First-principles data

Al(111)/wz-Al0.67Sc0.33N(0001)/Al(111) heterostructure under short-circuit conditions, 8 cation planes thick, ordered alloy with zigzag chains of the rarer cation, fcc Al strained to fit the film, abrupt single-domain model, with 1/3 N removed and 1/3 O added for each outermost cation at its top interface, polarized away from the top interface, planes counted from the interface that the polarization points away from | r2SCAN+rVV10 (remark: not checked against measurements) | average Bader charge of the cations in cation plane 7: 2.23 e | average Bader charge of the cations in cation plane 8: 2.05 e